Simulation summary

| formula | space group | functional | volume [Å³ per atom] |
|---|---|---|---|
| ThBeAl intermetallic | No. 187 | r²SCAN | 21 |
| ZnBe(SeCN)4 | No. 4 | r²SCAN | 23 |
| rhodium oxide Rh2O3 | No. 167 | r²SCAN | 11 |
| ZrIBr | Pnma | vdW-DF3-opt2 | 28 |
| indium chloride InCl3 | No. 12 | r2SCAN+rVV10 | 26 |
| CsGe2Br5 | No. 8 | HSE06+D3 | 33 |
| calcium palladium germanide Ca2Pd3Ge4 | No. 64 | r²SCAN | 18 |
| potassium barium scandium fluoride KBaScF6 | No. 44 | r²SCAN | 16 |
| Li5H4F | No. 160 | r²SCAN | 10 |
| ThO(OH)Cl | No. 156 | HSE | 17 |
| In4Ge5Se4Br2 | No. 166 | r²SCAN | 29 |
| zinc indium gallium oxide ZnInGaO4 | No. 160 | r²SCAN | 12 |